Computed values

Calculations on Zr substituting for Hf in Hf2Cr3Mn (R-3m) (1 in 8) with MACE-MPA-0 (machine-learned potential) yield a substitutional energy of 0.2 eV.
With HLE17, we obtain for a neutral gold-on-magnesium antisite in magnesium gold oxide MgAu$_{2}$O$_{4}$ (C2/c, monoclinic) (28-atom host supercell) a total magnetic moment per cell of 0.996 μB and a maximum spin magnetic moment on a single atom of 0.421 μB.